Simulation summary

* YAg16Ga8Al7Te32 in I-4, #82: HSEsol calculated density 5.73 g/cm3, E_hull (compound itself excluded from the hull) 20 meV/atom
* AlGeO3 in P-31m, #162: r2SCAN+rVV10 atomic volume 11.6 Å^3/atom